Formula	Space group	Case	Method	Remark	Result
beta-Si3N4	P63/m	Bi on Si's site, charge +1, atom: N with 2 Si at 1.72 Å and 1 Bi at 2.02 Å, 2.0 Å from the defect	r²SCAN ΔSCF	such values missed their lab check; less sure, as charge may have moved towards the hole	N 1s binding energy shift with respect to the corresponding site in the pristine bulk 0.58 eV; N 1s binding energy minus its site-averaged value in the defect-free lattice 0.68 eV; screening contribution to the N 1s binding-energy shift with respect to the corresponding site in the pristine crystal -0.63 eV
SiO₂(101) (α-cristobalite, single SiOH: 4.9 nm⁻²)	-	N atom (in C12H31AlN3; bonded to 2 C and Al) of reacted Al(NEt2)3 (turned into C12H31AlN3 (with H from the slab, on O)), coverage 0.61 per nm²	PBEsol ΔSCF on r²SCAN+rVV10 geometries	not checked against measurements; other products may be lower	core-level N 1s binding-energy shift (relative to N bonded to 2 C and Al in gaseous Al(NEt2)3) -0.16 eV
surface-hydroxylated m-HfO₂(-111) (2.3 OH_t and 2.3 OH_br per nm²)	-	N atom (bonded to 2 C and Zr; one of 2 alike) of intact adsorbed Zr(NMe2)4, coverage 0.76 per nm²	r²SCAN ΔSCF on r²SCAN+rVV10 geometries	not checked against measurements; at best metastable, as a reacted form is lower	N 1s core-level shift relative to N bonded to 2 C and Zr in gas-phase Zr(NMe2)4 -0.17 eV; initial-state N 1s binding-energy shift vs. N bound to 2 C and Zr in Zr(NMe2)4(g) 0.74 eV; final-state (screening) part of the N 1s shift (relative to N bonded to 2 C and Zr in gaseous Zr(NMe2)4) -0.91 eV
SiO₂-covered Si₃N₄ (model 2)	-	N atom (bonded to 1 N at 1.55 Å and 3 Si at 1.80 to 1.91 Å; 1.5 Å from the defect's centre; 6.3 Å into the amorphous Si3N4 from the interface) at an N dangling bond (backed by two Si) (charge +1; 5.3 Å into the amorphous Si3N4 from the interface) in a stack	r²SCAN ΔSCF on HSE06 geometries	atoms' shifts narrowly missed their lab check; one small model of the interface	ΔBE (N 1s, same atom, with defect minus without) 2.92 eV
pristine Ru(0001)	-	N atom (in C6H18N3Si; bonded to 2 C and Si) of reacted SiH(NMe2)3 (split into C6H18N3Si (on Ru) and H (on Ru)), coverage 0.99 per nm²	RPBE ΔSCF on r²SCAN+rVV10 geometries	not checked against measurements; other products may be lower; the hole is probably overscreened in this small cell	N 1s XPS chemical shift vs. gas-phase SiH[N(CH3)2]3 (N bonded to 2 C and Si) after adding the surface's pre-adsorption work function -0.39 eV
wurtzite GaN	P63mc	Ge on Ga's site next to P on N's site, charge +1, atom: N with 1 Ge at 1.88 Å and 3 Ga at 1.96 to 2.00 Å, 1.9 Å from the defect	r²SCAN ΔSCF	such values missed their lab check	N 1s core-electron binding energy shift (ΔCEBE) relative to the pristine lattice 0.89 eV; initial-state N 1s binding-energy shift with respect to the pristine crystal 0.96 eV; final-state relaxation contribution to the N 1s BE shift from the perfect-lattice value -0.07 eV